Calculated properties

Compound & System & Theory & Remark & Result \\
\hline
H-terminated Si(100)-(2×1) (one H per dimer atom) & surface Si atom (bonded to H and 3 Si, and to Ru of the adsorbate; 0.2 Å below the adsorbate-free surface's top heavy atom) beside the adsorbed product of the step Si-H* + Ru(EtCp)(dmpd) → Si-Ru(EtCp)* + Hdmpd (dmpd = 2,4-dimethylpentadienyl), adsorption density 0.85 nm⁻² & r²SCAN on r²SCAN+rVV10 geometries & the product may have lower forms & Bader charge of Si (ground state) 0.21 e; Bader charge of Si (with the core hole, counting its charge) -1.04 e \\
dried amorphous SiO2, with strained, exposed Si and 1.4 free OH per nm² & surface Si atom (bonded to 4 O, and to N of the adsorbate; 1.5 Å below the adsorbate-free surface's top heavy atom) beside intact adsorbed pyridine, coverage 0.69 per nm² & r²SCAN on r²SCAN+rVV10 geometries & one small patch, and a learned potential made the glass; the surface is metastable, as it has a lower form & Bader charge of Si (ground state) 3.21 e; Bader charge of Si (with the core hole, counting its charge) 3.30 e \\
β-Si$_3$N$_4$ (0001) with surface densities of 6.0 nm⁻² for NH$_2$ and 6.0 nm⁻² for NH & Si atom (bonded to 3 Cl and Si) of intact adsorbed Si2Cl6, adsorption density 0.67 nm⁻² & r²SCAN on r²SCAN+rVV10 geometries & - & Bader charge of Si (ground state) 2.02 e; Bader charge of Si (with the core hole, counting its charge) 1.37 e; adsorbate's gain of Bader electrons with the core hole (which overstates the charge transfer) 0.11 \\